TiSi3C4 (space group Cm) by MACE-MPA-0 (machine-learned potential) → formation energy from the elements -0.12 eV per atom
Al4PAs3 (space group I-42m) by r²SCAN → formation energy from the elements -0.66 eV per atom
Pb5Mg2S5Se2 (space group R3m) by GGA-PBEsol → formation energy from the elements -0.75 eV per atom
In4SeS5 (space group Cm) by optB88-vdW (remark: doubtful: it includes the strain energy of another functional's geometry) → formation energy from the elements -0.67 eV per atom
SrCaRh2Zn (space group Imm2) by GGA-PBEsol → formation energy from the elements -0.35 eV per atom
HfAuIn (space group P4/nmm) by rSCAN (remark: doubtful: it includes the strain energy of another functional's geometry) → formation energy from the elements -0.36 eV per atom
TiSiC2 (space group R3m) by WC → formation energy from the elements -0.09 eV per atom
ZrMoGeS6 (space group P3m1) by TPSS (remark: doubtful: it includes the strain energy of another functional's geometry) → formation energy from the elements -0.73 eV per atom